Calculated properties

When gaseous SbEt (name: ethylantimony) is calculated with ωB97X-D3(BJ), the r(Sb-C) (center to ligand) is 2.158 angstrom.
We ran PBE0-D3(BJ) on gaseous Sb(tBu)3 and found that its r(Sb-C) between the central atom and the ligand is 2.224 angstrom, its IAO atomic charge at the Sb center is 0.57 e and its atoms-in-molecules (AIM) charge of the central Sb atom is 0.94 e.
When gaseous Sb(CF3)Cl2⁺ (doublet, cation of: dichloro(trifluoromethyl)antimony) is calculated with ωB97X-D3(BJ), the Sb-C internuclear distance is 2.540 angstrom, the r(Sb-Cl) (center to ligand) is 2.255 angstrom, the C-Sb-Cl bond angle (min.) is 96 degrees, the widest C–Sb–Cl angle is 97 degrees and the θ(Cl–Sb–Cl) is 100 degrees.
We ran ωB97X-D3(BJ) on gaseous Sb(iPr)Cl2 (name: dichloro(isopropyl)antimony) and found that its r(Sb-C) (center to ligand) is 2.143 angstrom, its r(Sb-Cl) (center to ligand) is 2.338 angstrom, its C-Sb-Cl bond angle (min.) is 95 degrees, its widest C–Sb–Cl angle is 96 degrees and its θ(Cl–Sb–Cl) is 98 degrees.
We ran ωB97X-D3(BJ) on gaseous SbMe3⁺ (doublet, cation of: trimethylantimony) and found that its r(Sb-C) (center to ligand) is 2.101 angstrom and its θ(C–Sb–C) is 109 degrees.
When gaseous SbMe2(hmds) (hmds: bis(trimethylsilyl)amido) is calculated with PBE0-D3(BJ), the r(Sb-C) between the central atom and the ligand is 2.158 angstrom, the r(Sb-N) between the central atom and the ligand is 2.059 angstrom, the IAO atomic charge at the Sb center is 0.90 e and the atoms-in-molecules (AIM) charge of the central Sb atom is 1.29 e.
We ran ωB97X-D3(BJ) on gaseous SbMe⁻ (doublet, anion of: methylantimony) and found that its Sb-C internuclear distance is 2.209 angstrom.
We ran ωB97X-D3(BJ) on gaseous Sb(vinyl)Cl2⁻ (doublet, anion of: dichloro(vinyl)antimony) and found that its r(Sb-C) (center to ligand) is 2.122 angstrom, its shortest central atom–ligand distance d(Sb–Cl) is 2.598 angstrom, its largest Sb–Cl separation between centre and ligand is 2.618 angstrom, its C-Sb-Cl bond angle (min.) is 84 degrees, its widest C–Sb–Cl angle is 90 degrees and its θ(Cl–Sb–Cl) is 174 degrees.
When gaseous Sb(vinyl)⁻ (doublet, anion of: vinylantimony) is calculated with ωB97X-D3(BJ), the r(Sb-C) (center to ligand) is 2.132 angstrom.
When gaseous SbMe2⁺ (singlet, cation of: dimethylantimony) is calculated with ωB97X-D3(BJ), the r(Sb-C) (center to ligand) is 2.098 angstrom and the θ(C–Sb–C) is 96 degrees.